Computed values

We ran ωB97M-V without VV10//ωB97X-D3(BJ) on gaseous BiCl (name: bismuth monochloride) (remark: not checked against measurements) and found that its orientationally averaged static electronic polarizability is 9.13 Å³.
We ran ωB97M-V without VV10//ωB97X-D3(BJ) on gaseous Zn(Me-amd) (name: (N,N'-dimethylacetamidinato)zinc) (remark: not checked against measurements) and found that its orientationally averaged static electronic polarizability is 15.6 Å³.
When gaseous Nb(SiH3)F4 (name: tetrafluoro(silyl)niobium) is calculated with ωB97M-V without VV10//ωB97X-D3(BJ) (remark: not checked against measurements), the orientationally averaged static electronic polarizability is 11.2 Å³.
We ran ωB97M-V without VV10//ωB97X-D3(BJ) on gaseous InMe2(nPr) (name: dimethyl(propyl)indium) (remark: not checked against measurements) and found that its orientationally averaged static electronic polarizability is 15.2 Å³.
We ran ωB97M-V without VV10//ωB97X-D3(BJ) on gaseous SiH2(OtBu) (name: (tert-butoxo)dihydridosilicon) (remark: not checked against measurements) and found that its orientationally averaged static electronic polarizability is 12.8 Å³.
We ran ωB97M-V without VV10//ωB97X-D3(BJ) on gaseous Mo(CO)4(N2) (name: tetracarbonyl(dinitrogen)molybdenum) (remark: not checked against measurements) and found that its orientationally averaged static electronic polarizability is 18.9 Å³.
We ran ωB97M-V without VV10//ωB97X-D3(BJ) on gaseous GeMeI2 (name: diiodo(methyl)germanium) (remark: not checked against measurements) and found that its orientationally averaged static electronic polarizability is 18.1 Å³.
We ran ωB97M-V without VV10//ωB97X-D3(BJ) on gaseous CuH(vtms) (name: hydrido(vinyltrimethylsilane)copper) (remark: not checked against measurements) and found that its orientationally averaged static electronic polarizability is 17.1 Å³.
We ran ωB97M-V without VV10//ωB97X-D3(BJ) on gaseous HfCl(OH)2 (name: chlorodihydroxohafnium) (remark: not checked against measurements) and found that its orientationally averaged static electronic polarizability is 10.4 Å³.
When gaseous IrOCl (name: chlorooxoiridium) is calculated with ωB97M-V without VV10//ωB97X-D3(BJ) (remark: not checked against measurements), the orientationally averaged static electronic polarizability is 8.06 Å³.
We ran ωB97M-V without VV10//ωB97X-D3(BJ) on gaseous Mo(NtBu)(NH2)2 (name: diamido(tert-butylimido)molybdenum) (remark: not checked against measurements; a ground state's spin is unsure) and found that its orientationally averaged static electronic polarizability is 19.4 Å³.
When gaseous TiH(NHMe)3 (name: hydridotris(methylamido)titanium) is calculated with ωB97M-V without VV10//ωB97X-D3(BJ) (remark: not checked against measurements), the orientationally averaged static electronic polarizability is 16.4 Å³.
When gaseous GaMe2(NMe2) (name: (dimethylamido)dimethylgallium) is calculated with ωB97M-V without VV10//ωB97X-D3(BJ) (remark: not checked against measurements), the orientationally averaged static electronic polarizability is 13.5 Å³.
When gaseous RhI4 (name: rhodium tetraiodide) is calculated with ωB97M-V without VV10//ωB97X-D3(BJ) (remark: not checked against measurements), the orientationally averaged static electronic polarizability is 30.0 Å³.
When gaseous NiH(acac) (name: (acetylacetonato)hydridonickel) is calculated with ωB97M-V without VV10//ωB97X-D3(BJ) (remark: not checked against measurements), the orientationally averaged static electronic polarizability is 14.8 Å³.
When gaseous InMe(NH2) (name: amido(methyl)indium) is calculated with ωB97M-V without VV10//ωB97X-D3(BJ) (remark: not checked against measurements), the orientationally averaged static electronic polarizability is 10.6 Å³.